DFT results

When the Ga primary knock-on atom (PKA) in ordered In0.5Ga0.5As (CuAu-type ordered zincblende, As_4 first-neighbour shell, 144 atoms, T = 0 K, direction [-0.61 -1 0.69] at 12° to the closest bond, passing 0.5 Å from the As atom 2.4 Å ahead, one MD run with a 15.7 eV recoil) is calculated with r2SCAN molecular dynamics, the time of the highest potential energy is 192.9 fs, the distance of the struck atom from its site (at the highest potential energy) is 1.56 Å, the closest As-As approach in the cell is 2.29 Å, the closest As-Ga approach in the cell is 1.67 Å, the closest As-In approach in the cell is 2.32 Å and the closest Ga-Ga approach in the cell is 2.97 Å.